DFT results

Compound & Symmetry & System & Theory & Remark & Result \\
\hline
Ca4Hf3SnO12 & P-1 & - & LDA & - & m_h* (harmonic average over directions) 0.979 m_0; ΔE_mix vs. Pnma CaSnO3 and Pnma CaHfO3 -3.681 meV per atom \\
Pd3Pb2S2 & R-3m & neutral Pd-on-Pb antisite (6-fold site), 28-atom cell & PBEsol & - & computed HOMO-LUMO gap 0.000 eV \\
AgAu6(001) slab & C2/m & slab thickness = 19.1 Å & PBEsol & - & ⟨d_NN⟩ 2.810 Å; slab thickness d between the centres of the outermost atoms 17.74 Å; shortest interatomic contact 2.719 Å \\
Al3CuAg & P3m1 & - & EAM (force field) & - & volume 17.2 A^3/atom \\
CoAgAl2 & P4/mmm & (110) surface, 6.0 Å film & LDA & doubtful & vacuum work function 4.97 eV \\
CdInGaSe4 & I-4 & - & r2SCAN & - & computed widest DOS gap near the Fermi level E_F 1.662 eV; computed HOMO-LUMO gap 1.662 eV \\
MgGeP2(010) slab & Pna21 & slab thickness = 12.2 Å & PBE & - & ionization potential 5.48 eV \\
PdNiSi2(100) slab & P21 & slab thickness = 13.5 Å & MACE-MPA-0 (machine-learned potential) & - & surface energy σ 1.06 J m-2 \\